Simulation summary

Task: estimate the r²SCAN+rVV10 result for Y4BiS2 (Cmcm).
Answer: nearest neighbours (Y–S) 2.67 Å and nearest neighbours (Y–Bi) 3.09 Å